DFT results

According to r2SCAN meta-GGA, AlNi2La2 in C2/c has an average QTAIM atomic volume of La of 23.0 Å^3, an average QTAIM atomic volume of Ni of 20.2 Å^3 and an average QTAIM atomic volume of Al of 17.8 Å^3.
At the r2SCAN meta-GGA level, ScPd2Ga2 in Pmmn shows an average QTAIM atomic volume of Sc of 11.7 Å^3, an average QTAIM atomic volume of Pd of 20.3 Å^3 and an average QTAIM atomic volume of Ga of 15.5 Å^3.
At the r2SCAN meta-GGA level, delafossite CuYO2 in R-3m shows an average QTAIM atomic volume of Y of 12.7 Å^3, an average QTAIM atomic volume of Cu of 19.3 Å^3 and an average QTAIM atomic volume of O of 14.6 Å^3.
At the r2SCAN+rVV10 level, K5Fr2O2Cl3 in I4/mmm shows an average QTAIM atomic volume of Fr of 46.1 Å^3, an average QTAIM atomic volume of K of 21.4 Å^3, an average QTAIM atomic volume of O of 19.2 Å^3 and an average QTAIM atomic volume of Cl of 39.8 Å^3.
At the r2SCAN+rVV10 level, MgCs6Br8 in Fm-3m shows an average QTAIM atomic volume of Cs of 39.7 Å^3, an average QTAIM atomic volume of Mg of 6.3 Å^3 and an average QTAIM atomic volume of Br of 44.6 Å^3.
At the r2SCAN+rVV10 level, C8H9NO2S in P-1 shows an average QTAIM atomic volume of C of 9.7 Å^3, an average QTAIM atomic volume of H of 4.8 Å^3, an average QTAIM atomic volume of O of 16.7 Å^3, an average QTAIM atomic volume of N of 13.4 Å^3 and an average QTAIM atomic volume of S of 26.2 Å^3.
According to r2SCAN meta-GGA, Sn5La8Te in I-4 has an average QTAIM atomic volume of La of 26.5 Å^3, an average QTAIM atomic volume of Sn of 43.6 Å^3 and an average QTAIM atomic volume of Te of 42.3 Å^3.
According to r2SCAN meta-GGA, Pt14IrMn in Amm2 has an average QTAIM atomic volume of Mn of 9.4 Å^3, an average QTAIM atomic volume of Ir of 15.6 Å^3 and an average QTAIM atomic volume of Pt of 15.6 Å^3.
At the r2SCAN meta-GGA level, In3ZnAg4Sr2 in P-4m2 shows an average QTAIM atomic volume of Sr of 21.0 Å^3, an average QTAIM atomic volume of Ag of 26.2 Å^3, an average QTAIM atomic volume of Zn of 20.4 Å^3 and an average QTAIM atomic volume of In of 26.3 Å^3.
At the r2SCAN+U+rVV10 level, CrCs3Br6 in P21/c shows an average QTAIM atomic volume of Cs of 39.7 Å^3, an average QTAIM atomic volume of Cr of 10.2 Å^3 and an average QTAIM atomic volume of Br of 40.8 Å^3.
At the r2SCAN meta-GGA level, Sc3C2F in Immm shows an average QTAIM atomic volume of Sc of 9.7 Å^3, an average QTAIM atomic volume of C of 17.7 Å^3 and an average QTAIM atomic volume of F of 12.5 Å^3.
According to r2SCAN meta-GGA, Ta3V2Mo in Cmmm has an average QTAIM atomic volume of Ta of 17.9 Å^3, an average QTAIM atomic volume of V of 12.8 Å^3 and an average QTAIM atomic volume of Mo of 18.3 Å^3.
At the r2SCAN+rVV10 level, Bi6IrCo in C2/m shows an average QTAIM atomic volume of Co of 14.5 Å^3, an average QTAIM atomic volume of Ir of 23.5 Å^3 and an average QTAIM atomic volume of Bi of 29.8 Å^3.
According to r2SCAN+rVV10, C12H10Br2N2 in P21/c has an average QTAIM atomic volume of C of 9.9 Å^3, an average QTAIM atomic volume of H of 6.1 Å^3, an average QTAIM atomic volume of N of 15.9 Å^3 and an average QTAIM atomic volume of Br of 34.1 Å^3.
According to r2SCAN meta-GGA, Ir2RhMg in Imma has an average QTAIM atomic volume of Mg of 4.9 Å^3, an average QTAIM atomic volume of Rh of 16.5 Å^3 and an average QTAIM atomic volume of Ir of 17.9 Å^3.
At the r2SCAN meta-GGA level, Ga5Al2 in C2/c shows an average QTAIM atomic volume of Ga of 19.7 Å^3 and an average QTAIM atomic volume of Al of 13.5 Å^3.